Within r2SCAN+rVV10, BaRhBiAs (P4/nmm) is found to have a magnetic moment of 0.12 μB per atom.
Within DFT (r2SCAN), CrCoPt2 (P4/mmm) is found to have a magnetic moment of 0.30 μB per atom.
Within r2SCAN+U+rVV10, (NH4)2CrF6 (P-3m1) is found to have a magnetic moment of 0.12 μB per atom.
KPu2O7 (Cmmm) was studied in DFT (r2SCAN), where its magnetic moment equals 0.30 μB per atom.
Within DFT (r2SCAN), Sr2YPtO6 (P2_1/c) is found to have a magnetic moment of 0.10 μB per atom.
Within r2SCAN+rVV10, KAgPuCl6 (P-31c) is found to have a magnetic moment of 0.00 μB per atom.
KHgCoCl5 (C2/c) was studied in r2SCAN+U+rVV10, where its magnetic moment equals 0.00 μB per atom.
Within DFT (r2SCAN), Hf3Ti2Rh3 (P6_3/mcm) is found to have a magnetic moment of 0.00 μB per atom.
Within r2SCAN+U, FeTi3(PO4)6 (R3) is found to have a magnetic moment of 0.24 μB per atom.
AgMn(SeO4)2 (P-1) was studied in DFT (r2SCAN), where its magnetic moment equals 0.00 μB per atom.
Sr5LaTe6 (C2/m) was studied in r2SCAN+rVV10, where its magnetic moment equals 0.00 μB per atom.
CaMnAmTiO6 (Pc) was studied in r2SCAN+U, where its magnetic moment equals 0.20 μB per atom.
Within DFT (r2SCAN), MoNi4Rh (C2/m) is found to have a magnetic moment of 0.29 μB per atom.
Within r2SCAN+U, Rb2NaPuO4 (P2/m) is found to have a magnetic moment of 0.00 μB per atom.
V2CuSb3 (P-4m2) was studied in DFT (r2SCAN), where its magnetic moment equals 0.35 μB per atom.
NaPdNp2S4 (Cmcm) was studied in DFT (r2SCAN), where its magnetic moment equals 0.88 μB per atom.
Zr3MnFe8 (R3m) was studied in DFT (r2SCAN), where its magnetic moment equals 1.57 μB per atom.
Within r2SCAN+rVV10, RbLiOsCl6 (P312) is found to have a magnetic moment of 0.22 μB per atom.
Within r2SCAN+U, Na2FeAlO4 (P2/m) is found to have a magnetic moment of 0.00 μB per atom.
MgAlTiS4 (Imma) was studied in DFT (r2SCAN), where its magnetic moment equals 0.00 μB per atom.
Within r2SCAN+rVV10, Rb3Pu3TaSe8 (R-3m) is found to have a magnetic moment of 1.07 μB per atom.
Within r2SCAN+U, MnTaNbO6 (P2_12_12) is found to have a magnetic moment of 0.00 μB per atom.
Within DFT (r2SCAN), MnNi6Ir2 (P-1) is found to have a magnetic moment of 0.95 μB per atom.
Ba4Cr2US9 (P321) was studied in r2SCAN+rVV10, where its magnetic moment equals 0.00 μB per atom.